Simulation summary

When Al-site Ni (site 1 of 2) in GaAlP2 in No. 8 (12.5% Ni) is calculated with GGA-PBE (remark: doubtful: the moment doesn't fit the electron count, so bands are partly filled on this k-mesh), the net spin moment of the cell is 2.247 μB and the largest spin moment on one atom is 0.858 μB.
We ran rev-vdW-DF2 on a neutral Al vacancy in wurtzite AlP in No. 186 (36-atom cell) (remark: doubtful: the moment doesn't fit the electron count, so bands are partly filled on this k-mesh) and found that its net spin moment of the cell is 1.498 μB and its largest spin moment on one atom is 0.233 μB.
We ran RPBE on a neutral Al vacancy (site 1 of 3) in InAl3O6 in No. 8 (30-atom cell) and found that its net spin moment of the cell is 3 μB and its largest spin moment on one atom is 0.679 μB.
We ran GGA-PBEsol on C-site Ga in CO2 in No. 152 (1 in 9) and found that its net spin moment of the cell is 0.959 μB and its largest spin moment on one atom is 0.117 μB.
When a neutral Si vacancy in TiSiO4 in No. 216 (24-atom cell) is calculated with GGA-PBEsol, the net spin moment of the cell is 4 μB and the largest spin moment on one atom is 0.703 μB.
When O-site N (site 1 of 3) in Ta2O5 in No. 10 (1 in 20) is calculated with GGA-PBE, the net spin moment of the cell is 1 μB and the largest spin moment on one atom is 0.505 μB.
When a neutral Al vacancy in GaAlN2 in No. 26 (32-atom cell) is calculated with PBE+D3(BJ), the net spin moment of the cell is 3 μB and the largest spin moment on one atom is 0.427 μB.
When a neutral Se vacancy in Li4PbSe2I2 in No. 123 (36-atom cell) is calculated with GGA-PBE (remark: doubtful: the moment doesn't fit the electron count, so bands are partly filled on this k-mesh), the net spin moment of the cell is 1.299 μB and the largest spin moment on one atom is 0.084 μB.
We ran GGA-PBEsol on Ag substituting for Cu in Cu2FeSnS4 in Fmm2 (1 in 8) and found that its net spin moment of the cell is 0.000 μB and its largest spin moment on one atom is 2.834 μB.
When N-site C (next to 5 Sc and 1 Y) in Y2Sc2InN5 in No. 139 (10% C) is calculated with WC (remark: doubtful), the net spin moment of the cell is 0.354 μB and the largest spin moment on one atom is 0.193 μB.
When a neutral F vacancy in cubic perovskite RbMgF3 (35-atom cell) is calculated with GGA-PBE, the net spin moment of the cell is 1 μB and the largest spin moment on one atom is 0.039 μB.
When Sb substituting for Mg in chalcopyrite MgSnAs2 in I-42d (1 in 8) is calculated with PBE0 (remark: doubtful), the net spin moment of the cell is 1 μB.
We ran PBE+D3(BJ) on neutral Ge on the Se site (site 1 of 3) in La3CuGeSe7 in No. 173 (24-atom cell) and found that its net spin moment of the cell is 2 μB and its largest spin moment on one atom is 0.529 μB.
When neutral Mo on the Se site (site 1 of 4) in WMo3Se8 in No. 187 (36-atom cell) is calculated with rev-vdW-DF2, the net spin moment of the cell is 2 μB and the largest spin moment on one atom is 1.344 μB.
When a neutral Br vacancy in Cs2IBr in I4/mmm (under -0.8% of biaxial strain in the (001) plane, 32-atom cell) is calculated with GGA-PBEsol, the net spin moment of the cell is 1 μB and the largest spin moment on one atom is 0.005 μB.
When Ga substituting for Si in orthorhombic ZnSiN2 in Pna21 (25% Ga) is calculated with GGA-PBE (remark: doubtful: the moment doesn't fit the electron count, so bands are partly filled on this k-mesh), the net spin moment of the cell is 0.832 μB and the largest spin moment on one atom is 0.117 μB.
We ran GGA-PBE on O-site N (next to 4 Al) in Al4SiO8 in No. 12 (6.25% N) and found that its net spin moment of the cell is 1 μB.
We ran PBE0 on Ta substituting for Zr in ZrSn2S6 in P-3m1 (1 in 4) (remark: doubtful) and found that its net spin moment of the cell is 0.500 μB and its largest spin moment on one atom is 0.158 μB.
We ran GGA-PBE on a neutral Ga vacancy (next to 1 N and 3 P) in GaAlNP in P3m1 (under -1% of biaxial strain in the (0001) plane (on the ordered crystal's own axes), 32-atom cell) (remark: doubtful: the moment doesn't fit the electron count, so bands are partly filled on this k-mesh) and found that its net spin moment of the cell is 0.547 μB and its largest spin moment on one atom is 0.116 μB.
We ran GGA-PBE on a neutral Sn vacancy in ilmenite CdSnO3 (40-atom cell) and found that its net spin moment of the cell is 3.999 μB and its largest spin moment on one atom is 0.400 μB.
We ran rev-vdW-DF2 on S-site Sb in In4Te2SeS in No. 156 (1 in 4) (remark: doubtful: the moment doesn't fit the electron count, so bands are partly filled on this k-mesh) and found that its net spin moment of the cell is 0.554 μB and its largest spin moment on one atom is 0.053 μB.
When a neutral F vacancy (site 1 of 5) in YLu2F9 in No. 164 (36-atom cell) is calculated with GGA-PBEsol (remark: doubtful), the net spin moment of the cell is 1.004 μB.
When a neutral Sb-on-Ga antisite (site 1 of 2) in InGa2Al2Sb5 in Cm (30-atom cell) is calculated with HSE, the net spin moment of the cell is 0.000 μB and the largest spin moment on one atom is 0.000 μB.
We ran GGA-PBEsol on a neutral P interstitial in In6AlPAs6 in P1 (28-atom cell) (remark: doubtful: the moment doesn't fit the electron count, so bands are partly filled on this k-mesh) and found that its net spin moment of the cell is 0.890 μB and its largest spin moment on one atom is 0.220 μB.
When F-site O in Cs2TiF6 in No. 164 (8.33% O) is calculated with BLYP, the net spin moment of the cell is 1 μB and the largest spin moment on one atom is 0.929 μB.
When a neutral S vacancy (next to 3 Hf) in HfSnS2Se2 in P3m1 (24-atom cell) is calculated with PBE+D3(BJ) (remark: doubtful: the moment doesn't fit the electron count, so bands are partly filled on this k-mesh), the net spin moment of the cell is 1.137 μB and the largest spin moment on one atom is 0.154 μB.
When a neutral Ag vacancy in LaAgF4 in No. 166 (24-atom cell) is calculated with HSE06@PBE (remark: doubtful), the net spin moment of the cell is 1 μB and the largest spin moment on one atom is 0.227 μB.
When O-site N (4-fold site) in CsSbP2O8 in No. 147 (12.5% N) is calculated with r²SCAN+D3(BJ), the net spin moment of the cell is 1 μB and the largest spin moment on one atom is 0.318 μB.
We ran GGA-PBE on Hf-site La (site 2 of 2) in RuHf2NbO8 in No. 35 (1 in 4) and found that its net spin moment of the cell is 3.001 μB and its largest spin moment on one atom is 1.268 μB.
When F-site O in AgAuF4 in No. 140 (12.5% O) is calculated with revTPSS, the net spin moment of the cell is 1 μB and the largest spin moment on one atom is 0.302 μB.
When P-site Te in Al3NPAs in No. 156 (1 in 4) is calculated with HSEsol (remark: doubtful), the net spin moment of the cell is 0.250 μB and the largest spin moment on one atom is 0.040 μB.
We ran LDA on a neutral As vacancy (next to 3 Al and 1 Ga) in Ga5AlN4As2 in No. 156 (36-atom cell) (remark: doubtful) and found that its net spin moment of the cell is 0.001 μB and its largest spin moment on one atom is 0.000 μB.